Simulation summary

## Ca2Sc2Ge2O (I4/mmm)
r²SCAN results
remark: metallic, and in good metals electrons carry most of the heat
K/μ: 1.34
longitudinal wave velocity: 6.21 km/s
vt: 3.80 km/s
average sound velocity: 4.19 km/s
Debye characteristic temperature: 455 K
amorphous limit of the lattice thermal conductivity: 1.0 W/(m·K)

## ordered YMg0.5Zn1.5Ga2 (P-4m2)
r²SCAN results
remark: metallic, and in good metals electrons carry most of the heat
K/μ: 1.62
longitudinal wave velocity: 4.90 km/s
vt: 2.85 km/s
average sound velocity: 3.16 km/s
Debye characteristic temperature: 355 K
amorphous limit of the lattice thermal conductivity: 0.84 W/(m·K)

## Ta2NbZn (P21/m)
r²SCAN results
remark: metallic, and in good metals electrons carry most of the heat
K/μ: 2.90
longitudinal wave velocity: 4.43 km/s
vt: 2.15 km/s
average sound velocity: 2.42 km/s
Debye characteristic temperature: 280 K
amorphous limit of the lattice thermal conductivity: 0.73 W/(m·K)

## BaNd2PdO5 (P4/mbm)
r²SCAN results
K/μ: 2.22
longitudinal wave velocity: 5.35 km/s
vt: 2.84 km/s
average sound velocity: 3.17 km/s
Debye characteristic temperature: 382 K
amorphous limit of the lattice thermal conductivity: 1.0 W/(m·K)

## Ba2BeP2 (Ibam)
r2SCAN+rVV10 results
K/μ: 1.89
longitudinal wave velocity: 4.18 km/s
vt: 2.33 km/s
average sound velocity: 2.59 km/s
Debye characteristic temperature: 259 K
amorphous limit of the lattice thermal conductivity: 0.55 W/(m·K)

## Cu2ZnSiTeS3 (Cm)
r²SCAN results
K/μ: 2.22
longitudinal wave velocity: 5.12 km/s
vt: 2.72 km/s
average sound velocity: 3.04 km/s
Debye characteristic temperature: 334 K
amorphous limit of the lattice thermal conductivity: 0.80 W/(m·K)

## Ta4MoRh (P4/mmm)
r²SCAN results
remark: metallic, and in good metals electrons carry most of the heat
K/μ: 3.02
longitudinal wave velocity: 4.73 km/s
vt: 2.27 km/s
average sound velocity: 2.55 km/s
Debye characteristic temperature: 296 K
amorphous limit of the lattice thermal conductivity: 0.78 W/(m·K)

## Dion–Jacobson RbNdTa2O7 (P4/mmm)
r²SCAN results
K/μ: 2.62
longitudinal wave velocity: 4.33 km/s
vt: 2.18 km/s
average sound velocity: 2.44 km/s
Debye characteristic temperature: 294 K
amorphous limit of the lattice thermal conductivity: 0.79 W/(m·K)

## LiN3 (C2/m)
r²SCAN results
K/μ: 2.31
longitudinal wave velocity: 5.73 km/s
vt: 3.00 km/s
average sound velocity: 3.36 km/s
Debye characteristic temperature: 454 K
amorphous limit of the lattice thermal conductivity: 1.3 W/(m·K)

## ScCo2NiB (P4/mmm)
r²SCAN results
remark: metallic, and in good metals electrons carry most of the heat
K/μ: 1.73
longitudinal wave velocity: 6.35 km/s
vt: 3.63 km/s
average sound velocity: 4.03 km/s
Debye characteristic temperature: 530 K
amorphous limit of the lattice thermal conductivity: 1.5 W/(m·K)

## Ta4Ir5Sb5 (I-4)
r²SCAN results
K/μ: 2.50
longitudinal wave velocity: 4.54 km/s
vt: 2.32 km/s
average sound velocity: 2.59 km/s
Debye characteristic temperature: 280 K
amorphous limit of the lattice thermal conductivity: 0.67 W/(m·K)

## MnOF (P41212)
r2SCAN+U results
K/μ: 2.50
longitudinal wave velocity: 7.50 km/s
vt: 3.83 km/s
average sound velocity: 4.29 km/s
Debye characteristic temperature: 578 K
amorphous limit of the lattice thermal conductivity: 1.7 W/(m·K)